Calculated properties

[HSE06-D3(BJ)//r2SCAN+rVV10 with a CCSD(T) cluster correction] (111) face of silicon with all top-layer atoms singly terminated by OH, etch step (*Si)3Si(OH) + HCl(g) → (*Si)2SiCl(OH) + *SiH (HCl breaking the Si-Si back bond), A_cell = 1.15 nm² (remark: r2SCAN+rVV10 missed its lab check on barriers; a higher saddle may lie on the way; a lower path may exist; the saddle covers only a later part of the step; the saddle covers only part of the step): reverse barrier = 1.43 eV
[r2SCAN+rVV10] bare (101̄0) surface of AlN, etch step *AlBr + HBr(g) → *AlBr-Br + H (on 1 N), where Br is shared with Al (HBr splitting its H-Br bond; once the site has reacted with 1 HBr), A_cell = 0.93 nm² (remark: not checked against measurements; a barrierless path may exist; the molecule first splits at other atoms; the product isn't quite the equation's): reverse barrier (from an intermediate) = 2.53 eV
[HISS] threefold-coordinated Si with back bonds to one Ge, one O and one Si near the interface of HfO₂/SiO₂ on Si-strained Si₀.₇₅Ge₀.₂₅(001), 0.6 Å into the Si0.75Ge0.25 from interface 1, the upper (001) face of Si0.75Ge0.25 against SiO2, total charge -1, reaction: Si-H → bare Si + H in a nearby bond (remark: one path at one site in one model; the bonds that change differ from those named; the same calculation in HSE06 missed its lab check): reverse barrier = 0.61 eV
[r2SCAN] an O vacancy near the interface of amorphous SiO2 on β-Ga2O3(-201), 6.1 Å into the β-Ga2O3 from interface 1, total charge 0, reaction: the O vacancy + H2 → 2 H on its cations (remark: one path at one site in one model; the H2 is bound to the site; not checked against measurements): reverse barrier = 1.63 eV
[HSE06-D3(BJ)//r2SCAN+rVV10 with a ωB97M-V cluster correction] (100) germanium with a 2×1 dimer reconstruction and every dimer atom singly Br-terminated, etch step (*Ge)GeBr3 + HCl(g) → *GeH + GeBr3Cl(g) (HCl breaking the last Ge-Ge back bond; once the site has reacted with 2 Br2), A_cell = 1.28 nm² (remark: r2SCAN+rVV10 missed its lab check on barriers; a barrierless path may exist; a higher saddle may lie on the way; includes the strain of a crowded layer; may include the relief of strain in an etched pit; other bonds change too; the saddle covers only a later part of the step; the saddle covers only part of the step): reverse barrier (from the adsorbed products) = 2.52 eV
[RPBE] SiO₂ on (001)-oriented Si (structure model 3), Si dangling bond (backed by three Si, a centre of the Pb family) near the interface, 0.9 Å into the Si from interface 1, total charge 0, reaction: Si-H + H2O → Si-OH + H2 (remark: one path at one site in one model; not checked against measurements): reverse barrier = 1.69 eV
[HISS] oxygen vacancy near the a-La₂O₃/a-SiO₂ interface, 2.4 Å into the amorphous La2O3 from interface 1, total charge 0, reaction: the O vacancy + H2 → 2 H on its cations (remark: one path at one site in one model; a doubtful saddle; no saddle lies above both ends; a lower spin state wasn't relaxed; not checked against measurements): reverse barrier = 1.82 eV
[HSE06-D3(BJ)//r2SCAN+rVV10] hydroxylated monoclinic HfO₂(1̄11) surface bearing 2.3 terminal OH and 2.3 bridging OH per nm², reaction O-H* + SiH(NMe2)3 → O-SiH(NMe2)2* + HNMe2 (first ligand exchange), A_cell = 1.31 nm² (remark: r2SCAN+rVV10 missed its lab check on barriers; a higher saddle may lie on the way; other bonds change too; the by-product is still bonded): reverse barrier (from the adsorbed products) = 0.22 eV
[RPBE] regular Si-O bond near the interface of Si₄O₅N₂ on Si(001), 1.4 Å into the amorphous Si4O5N2 from interface 1, total charge 0, reaction: among the atoms of Si-O + H2, a step that breaks H-H and forms Si-H and O-H (remark: one path at one site in one model; a more direct path may be much lower; the products have a lower arrangement; not checked against measurements): reverse barrier = 0.98 eV
[RPBE//r2SCAN+rVV10] 2×1-reconstructed Si₀.₅Ge₀.₅(100) surface, one F per dimer atom, etch step (*Ge)2(*SiF)GeF → the surface without it + GeF2(g) (GeF2 leaving, with its neighbour's F), 1.22 nm² slab cell (remark: r2SCAN+rVV10 missed its lab check on barriers; for the first to leave a perfect terrace; one random arrangement of the alloy): reverse barrier (from the adsorbed products) = 0.76 eV
[HSE06-D3(BJ)//r2SCAN+rVV10] bare a-InGaZnO₄, etch step *In + *OH + HCl(g) → *In-Cl + H2O(g) (HCl turning OH into H2O, with its Cl going to In; once the site has reacted with 1 HCl), 1.16 nm² slab cell (remark: not checked against measurements; one patch of a glass that a learned potential made; other bonds change too; the path doesn't form the gaseous product; the reference surface relaxed to a lower form): reverse barrier (from the adsorbed products) = 1.27 eV
[RPBE//r2SCAN+rVV10] clean ZnO(101̄0) (wurtzite), reaction Hf(NMe2)4 → Hf(NMe2)3* + NMe2* (dissociative adsorption), in-plane supercell area 1.34 nm² (remark: r2SCAN+rVV10 missed its lab check on barriers; a higher saddle may lie on the way; crowded by its periodic images; the saddle covers only a later part of the step; the saddle covers only part of the step): reverse barrier = 0.23 eV